DFT results

Formula & Space group & Case & Functional & Result \\
\hline
HgPbSe2 & P-4m2, No. 115 & +2% biaxial strain in the (110) plane & M11 & computed energy band gap 4.54 eV \\
BeAg2TiO4 & I-42m, No. 121 & - & r2SCAN+D3(BJ) & lowest q = 0 optical phonon frequency ν_opt (minus sign if imaginary) 21.77 1/cm; average electronic part of the relative permittivity 4.877; static refractive index n(0) averaged over directions 2.208 \\
TiSnTe & P4/nmm & on the lattice of ZrSnTe & r2SCAN & mean NN distance 3.013 Å; average distance from the Ti site to its 9 nearest neighbors 3.084 Å \\
Cs2Pt3Te4 & Fmmm, No. 69 & - & PBEsol & enthalpy of formation -0.60 eV atom⁻¹ \\
La6Zn4AlSn & I4/mmm, No. 139 & - & SevenNet-l3i5 (machine-learned potential) & lowest q = 0 optical phonon frequency ν_opt (minus sign if imaginary) 47.07 1/cm \\
2H-tin(IV) sulfide & P-3m1, No. 164 & - & PET-MAD-S 1.6+D3(BJ) (machine-learned potential) & volume per atom 22.9 Å³/atom \\
SrAlPd2Ga & I-4m2 & - & r2SCAN+rVV10 & DOS near E_F (about ±0.2 eV) 0.470 states/eV per atom \\
Mg2Si2PSbAs2 & C2, No. 5 & - & LDA & volume per atom 23.7 Å³/atom \\